{"formula": "CuSiAsS", "sg": "R3m", "xc": "r2SCAN", "energy spacing of the two uppermost valence bands [eV]": 0.00}
{"formula": "hexagonal Au3Rh2Zr3", "sg": "#189", "xc": "r2SCAN", "imaginary part of the interband dielectric function at 3 eV": 17, "imaginary part of the interband dielectric function at 5 eV": 10}
{"formula": "Hf2Zr3P2Te4", "sg": "R-3m", "xc": "r²SCAN+rVV10", "normalized first moment of the occupied Te 5s projected density of states about EF [eV]": -11.80, "n(Te 5p) per atom summed over filled states": 4.3, "normalized first moment of the occupied Te 5p projected density of states about EF [eV]": -3.53}
{"formula": "MgTlP", "sg": "R-3m", "xc": "r²SCAN+rVV10", "n(Tl 6s) per atom summed over filled states": 1.7, "normalized first moment of the occupied Tl 6s projected density of states about EF [eV]": -5.78, "n(Tl 6p) per atom summed over filled states": 1.3, "n(P 3p) per atom summed over filled states": 4.5, "normalized first moment of the occupied P 3p projected density of states about EF [eV]": -2.79}
{"formula": "Sr2IrPd3Sn4", "sg": "P-4m2", "xc": "r2SCAN", "n(Ir 5d) per atom summed over filled states": 8.3, "normalized first moment of the occupied Ir 5d projected density of states about EF [eV]": -2.46, "n(Pd 4d) per atom summed over filled states": 9.4, "normalized first moment of the occupied Pd 4d projected density of states about EF [eV]": -3.33, "n(Sn 5s) per atom summed over filled states": 1.5, "normalized first moment of the occupied Sn 5s projected density of states about EF [eV]": -7.62}
{"formula": "tetragonal AgCaSr2Ba", "sg": "#123", "xc": "r2SCAN", "heat of formation [eV atom⁻¹]": -0.09}
{"formula": "tetragonal NbTi2", "sg": "#139", "xc": "r2SCAN", "V/N [Å^3/atom]": 17.7}
{"formula": "monoclinic Pt4Ni5Fe2", "sg": "#12", "xc": "r2SCAN", "magnetic moment per atom [μB/atom]": 1.05}
{"formula": "Sc5Au", "sg": "C2/m", "xc": "r2SCAN", "worst-axis resistivity scaling figure of merit ρ0 × λ [×10⁻¹⁶ Ω m²]": 37.2, "current spin polarization [%]": -20}
{"formula": "tetragonal Al2Rh2La", "sg": "#139", "xc": "r2SCAN", "intraband plasma frequency [eV]": 4.86, "root-mean-square Fermi velocity [×10⁵ m/s]": 5.77, "ρλ [×10⁻¹⁶ Ω m²]": 12.5, "ħω_p,min [eV]": 4.09, "largest principal plasma frequency [eV]": 5.21, "figure of merit ρλ along the optimal transport axis [×10⁻¹⁶ Ω m²]": 10.8}
{"formula": "triclinic C8H15N3S", "sg": "#2", "xc": "r²SCAN+rVV10", "closest H–N contact distance [Å]": 1.01, "closest C–H contact distance [Å]": 1.09, "closest C–N contact distance [Å]": 1.28, "closest C–S contact distance [Å]": 1.70}
{"formula": "rhombohedral LuNa3Cl6", "sg": "#148", "xc": "r²SCAN+rVV10", "heat of formation [eV atom⁻¹]": -2.33}
{"formula": "orthorhombic UCe2N4", "sg": "#55", "xc": "HSE06", "computed energy gap [eV]": 0.73}
{"formula": "trigonal Sc3SI4Br3", "sg": "#156", "xc": "r²SCAN+rVV10", "average atomic basin volume of scandium from Bader analysis [Å^3]": 10.8, "average atomic basin volume of sulfur from Bader analysis [Å^3]": 33.4, "average atomic basin volume of iodine from Bader analysis [Å^3]": 44.3, "average atomic basin volume of bromine from Bader analysis [Å^3]": 38.0}
{"formula": "TiV2Mo2", "sg": "Cmcm", "xc": "r2SCAN", "modulus of rigidity (G) [GPa]": 44.4, "tensile modulus [GPa]": 124, "ν": 0.39, "D_calc [g/cm³]": 7.71, "B [GPa]": 195, "AU": 1.8}
{"formula": "C11H14N4O2", "sg": "P1", "xc": "r²SCAN+rVV10", "n(N 2p) per atom summed over filled states": 3.4, "mean energy of the filled nitrogen 2p states measured from the valence band edge [eV]": -4.31}
{"formula": "hexagonal InAu2Sb", "sg": "#187", "xc": "r2SCAN", "unsigned quadrupole coupling constant (QCC) of Sb [MHz]": 49.8, "Sb NQR frequency ν_NQR (highest line) [MHz]": 15.0}
{"formula": "BaSrMnSe3", "sg": "Cmcm", "xc": "HSE06", "computed smallest direct gap [eV]": 2.66}
{"formula": "monoclinic Li2NiSiO4 (lithium nickel silicate)", "sg": "#7", "xc": "HSE06", "computed energy gap [eV]": 4.52}
{"formula": "orthorhombic Ni2Sc2Ge", "sg": "#71", "xc": "r2SCAN", "principal EFG component Vzz at the Sc site [×10²¹ V/m²]": 2.01, "ηQ(Sc)": 0.69, "unsigned quadrupole coupling constant (QCC) of Sc [MHz]": 10.7, "Sc NQR frequency ν_NQR (highest line) [MHz]": 2.18, "principal EFG component Vzz at the Ni site [×10²¹ V/m²]": 5.38, "ηQ(Ni)": 0.19}
{"formula": "monoclinic MoNaF6", "sg": "#12", "xc": "r²SCAN+U", "hole mass along the a-axis [mₑ]": 28}
{"formula": "trigonal Tc2PbO3F6", "sg": "#164", "xc": "r2SCAN", "B [GPa]": 99.4}
{"formula": "tetragonal CoNiTeO6", "sg": "#102", "xc": "r²SCAN+U", "modulus of rigidity (G) [GPa]": 100, "tensile modulus [GPa]": 257, "ν": 0.28, "D_calc [g/cm³]": 6.27, "B [GPa]": 193, "AU": 1.1}
{"formula": "K6InTe4Cl", "sg": "P63mc", "xc": "r²SCAN+rVV10", "me* (DOS) [mₑ]": 0.37, "effective density of states in the conduction band at room temperature [cm⁻³]": 5.6e+18, "gap to the next-higher conduction band [eV]": 0.34, "hole effective mass mh* [mₑ]": 1.3, "density of states effective mass of holes [mₑ]": 1.5, "effective density of states in the valence band at room temperature [cm⁻³]": 4.8e+19}